Computed values

| Formula | Symmetry | System | Theory | Total magnetic moment per cell [μB] | Highest spin moment of any atom [μB] |
|---|---|---|---|---|---|
| HgRhF6 | No. 148 | Sb_Hg, 1 in 4 | r²SCAN | 3 | 0.587 |
| Ca2PtO4 | Pbam | F substituting for O (next to 2 Pt), 1 in 16 | GAM | 0.998 | 0.569 |